| Formula | Space group | System | Functional | Remark | Result |
|---|---|---|---|---|---|
| Cu14ZnIn | P4/mmm | - | r2SCAN+SOC | - | N(E) within ~0.4 eV of E_F 0.286 states/eV per atom |
| monoclinic Mg2Ni3O8 (magnesium nickel oxide) | C2/m | - | hybrid DFT (HSE06) | - | average distance from Mg to its 6 nearest neighbors 2.120 Å |
| Ba-Sr-Cu compound BaSr2Cu | - | (11-20)-cut slab, ~9 Å thick, indexed on the ordered crystal's axes, outermost Ba replaced by K | DFT (r2SCAN) | - | workfunction 2.4 eV |
| orthorhombic Pb8SSe6Te | Cmmm | - | AM05 | - | computed largest spacing between adjacent energy levels near the Fermi level 0.395 eV; computed HOMO-LUMO energy gap ΔE_HL 0.395 eV |
| Cu3Si | Pmmn | Ag substituting for Cu (site 1 of 2), 1 in 24 | DFT (PBEsol) | - | substitution energy 0.7 eV |
| Ti8C3P2N3 | P-3m1 | S substituting for P, 25% S | MS-PBEl | - | N(E) within ~0.4 eV of E_F 0.301 states/eV per atom |
| Zn2SiO4 | I-42d | Te substituting for Zn, 1 in 8 | DFT (r2SCAN) | - | substitution energy 5.1 eV |
| Mg3Au2Zn4 | C2/m | Hg substituting for Zn (next to 2 Au, 6 Mg and 2 Zn), 1 in 16 | DFT (r2SCAN) | - | N(E) within ~0.4 eV of E_F 0.300 states/eV per atom |
| hexagonal YbAuSb (ytterbium gold antimonide) | P6_3mc | (10-10) surface, film 4.0 angstroms in thickness | hybrid DFT (HSE06) | doubtful | electron affinity 3.7 eV |
| tetragonal Zn-In compound Zn2In3(100) slab | P4/mbm | film 3.6 angstroms in thickness | DFT (r2SCAN) | - | average distance from each atom to its closest neighbor 2.713 Å; film thickness (nucleus to nucleus) 1.842 Å; shortest interatomic contact 2.547 Å |
| rhombohedral Ba-Rh-Pt-Ga compound BaRhPt2Ga4 | R-3m | palladium substitutional on rhodium (PdRh), substitution level 1/4 | r2SCAN+SOC | - | substitution energy 0.1 eV |
| Sn2Ge7C3 | Cm | neutral Ge vacancy (site 2 of 7), 48-atom cell, from the pure elements | DFT (r2SCAN) | - | E_form 2.2 eV |
| Mg3Y2 | P4/mmm | - | DFT (r2SCAN) | - | N(E) within ~0.4 eV of E_F 0.775 states/eV per atom |
| orthorhombic Ta-Rh compound Ta2Rh3 | Fdd2 | - | hybrid DFT (HSE06) | - | N(E) within ~0.4 eV of E_F 0.448 states/eV per atom |
| rhombohedral Zn7S3Se4 | R3m | bismuth substitutional on selenium (BiSe) (site 2 of 4), substitution level 1/12 | DFT (PBEsol) | - | substitution energy 3.0 eV |
| tetragonal In2CuMnS4 (indium copper manganese sulfide) | I-42m | zinc substitutional on indium (ZnIn), substitution level 1/8 | DFT (r2SCAN) | - | largest local spin magnetic moment μ_spin 4.260 μB |
| monoclinic Pd-Au compound Pd5Au7(100) slab | C2/m | film 6.4 angstroms in thickness | r2SCAN+SOC | doubtful | N(E) within ~0.2 eV of E_F 0.632 states/eV per atom |
| tetragonal Nb-Mn-Pd compound Nb2MnPd | P4/mmm | - | PET-OMat-S (machine-learned potential) | - | shear modulus (VRH average) 32.68 GPa; VRH Young's modulus 92.56 GPa; C11 272.3 GPa; C12 123.4 GPa; C13 150.5 GPa; C33 265.6 GPa |
| tetragonal Ni-Cu-Zn compound NiCu2Zn3(110) slab | P4/mmm | film 7.5 angstroms in thickness | MS1 | doubtful | N(E) within ~0.2 eV of E_F 0.475 states/eV per atom |
| cubic Zr-Pd-Ni-Sn compound ZrPdNiSn | F-43m | niobium substitutional on zirconium (NbZr), substitution level 1/8 | r2SCAN+rVV10 | doubtful | substitution energy 1.4 eV |
| cubic Sr-Au-Bi compound SrAuBi(110) slab | F-43m | film 12.5 angstroms in thickness | hybrid DFT (HSE06) | - | computed direct band gap 0.442 eV |
| tetragonal Ba-Mg-Ag-In compound BaMgAg2In(100) slab | I-4m2 | film 9.0 angstroms in thickness | r2SCAN+SOC | - | workfunction 3.2 eV |
| Sr3MgIn | C2/c | Sn substituting for In, 1 in 6 | DFT (PBEsol) | - | substitution energy -0.7 eV |
| orthorhombic Hf5TiCuTe2 (hafnium titanium copper telluride) | Amm2 | - | vdW-DF2 | - | N(E) within ~0.4 eV of E_F 0.656 states/eV per atom |